Simulation summary

crystal & method & remark & result & observed \\
\hline
orthorhombic SrHfO$_{3}$(001)/monolayer WSe$_{2}$ & r2SCAN+rVV10 & this method missed its lab check & electronic permittivity of the film along the normal 4.13 & - \\
crystalline TaZrC$_{2}$ on an a-ZrO$_{2}$ substrate, with 2 interfacial O atoms per nm² & r2SCAN with HSE06 band edges & a learned potential made the glass; doubtful & hole barrier 3.004 eV & - \\
Ag(111) bonded to MgAl$_{2}$O$_{4}$(001) & r2SCAN+rVV10 with HSE06 band edges & - & electron barrier 3.30 eV & - \\
a-BO$_{1.09}$N$_{0.27}$ deposited on monolayer MoSe$_{2}$ & r2SCAN with hybrid band edges & a learned potential made the glass; this method failed its lab check & electron barrier 2.953 eV; hole barrier 3.617 eV & - \\
Ni(111) bonded to KMgF$_{3}$(110) & r2SCAN+rVV10 with HSE06 band edges & - & electron barrier 3.55 eV & - \\
InGaP$_{2}$(001)/HfGe$_{2}$ interface & r2SCAN with HSE06 band edges & this method failed a lab check: a barrier's change between two contacts on one III–V crystal; this method failed a lab check: a barrier's change between two nitrides or other such compounds on Si or Ge & electron barrier 0.95 eV; hole barrier 0.78 eV & - \\
tetragonal CuInSe$_{2}$(110)/cubic CdS(110) stack & r2SCAN+rVV10 & - & valence offset (film less substrate) 1.37 eV & the interface of CdS with CuInSe2: valence band offset 0.79 eV (in size, (001) face, CdS on decapped CuInSe2(001), photoemission) \\
crystalline NiW on amorphous HfO2 & r2SCAN with HSE06 band edges & a learned potential made the glass; doubtful & hole barrier 3.814 eV & - \\
hexagonal WS$_{2}$(0001)/cubic GeTe(111) stack & r2SCAN+rVV10 with HSE06 band edges & - & valence offset (film less substrate) -1.04 eV; conduction offset (film less substrate) 0.18 eV & - \\
4H-SiC(000$\bar{1}$)/Zr$_{5}$Ge$_{3}$ interface & r2SCAN with HSE06 band edges & this method failed its lab check & electron barrier 1.19 eV; hole barrier 1.95 eV & - \\
P6/mmm BaAg5(0001) on P-3m1 Ba3MgNb2O9(0001) & r2SCAN+rVV10 & - & shortest distance across 2.60 Å; interface dipole 1.71 eV & - \\
cubic SrO(100)/tetragonal SnO(001) stack & r2SCAN+rVV10 with HSE06 band edges & - & valence offset (film less substrate) -0.89 eV; conduction offset (film less substrate) 3.64 eV & - \\